DFT results

Q: What does r2SCAN give for BaAg3Ga2 in P6/mmm?
A: The elastic shear modulus is 12 GPa and the E-modulus is 33 GPa.

Task: estimate the r2SCAN result for the (103) Fe5Al4Si surface in P4/mmm.
Answer: work function 4.36 eV

Q: What does r2SCAN give for the (001) BaSr4U3O14 surface in Cmce?
A: The surface energy γ is 1.16 J m⁻².

Q: What does HSE06 give for Li3Bi5(PO4)6 in P1?
A: The volume is 13.7 Å³ per atom.

Task: estimate the the study of a defect in HSE06 (with r2SCAN's lattice and size correction) result for La on Ba's site in Ba3W2O9 in R-3c.
Answer: acceptor transition level of the defect above the valence band maximum (HSE06) 4.05 eV, HSE06 trap depth of the deepest defect level, relative to the nearest band edge 1.03 eV and HSE06 depth of the La donor level below the CBM 1.03 eV

Q: What does r2SCAN give for CuHgSe2 in I-42d?
A: The net spin moment is 0.00 Bohr magnetons per atom.

Task: estimate the r2SCAN+rVV10 result for ordered Mg0.2Zn0.8O in P3m1.
Answer: net spin moment 0.00 Bohr magnetons per atom

Q: What does r2SCAN give for a neutral Fe vacancy in L21 Fe2TiGa (under iron-rich conditions)?
A: The ΔEf is -0.14 eV.

Task: estimate the r2SCAN result for the (10-10) Hf3O surface in R-3c.
Answer: surface energy γ 2.13 J m⁻²

Q: What does r2SCAN+U give for Ca3Co16AlO32 in C2?
A: The elastic shear modulus is 64 GPa and the E-modulus is 162 GPa.

Task: estimate the the study of doping limits (r2SCAN, against HSE06's band edges) result for scheelite ErVO4.
Answer: n-type dopability limit below the conduction-band minimum (CBM) -0.31 eV and Fermi-level limit for hole doping, measured upward from the top of the valence band 1.23 eV

Q: What does r2SCAN give for Cu4Be in I4/mmm?
A: The volume is 10.7 Å³ per atom.

Q: What does r2SCAN+rVV10 give for Y2CuGe3 in Fmmm?
A: The elongation of the Wulff shape is 1.09, the Wulff shape flatness is 1.01, the weighted surface energy of the Wulff shape is 1.12 J m⁻², the E_f of a 5 nm nanoparticle is -0.580 eV/atom and the particle sphericity from the Wulff construction is 0.93.

Q: What does HSE06, as a correction to r2SCAN+rVV10 give for the (100) surface of BiSb3S6 in P21/m?
A: The IP (HSE06, most stable facet) is 5.63 eV and the E_vac − EC (HSE06) is 4.03 eV.

Q: What does r2SCAN give for the (211) Heusler Cu2HfAl surface in Fm-3m?
A: The surface energy γ is 1.97 J m⁻².

Q: What does PBEsol give for the (10-10) Hf3SiN2 surface in P6_3/mmc?
A: The surface energy γ is 1.85 J m⁻².